First-principles data

## Mg2(acetylenedicarboxylate)(acetylenedicarboxylate)(dabco)
PBE-D3 results
Eb(NF3): 16.7 kJ mol⁻¹
density (calc.): 0.750 g cm⁻³
largest included sphere Di: 6.93 Å
largest free sphere diameter: 5.7 Å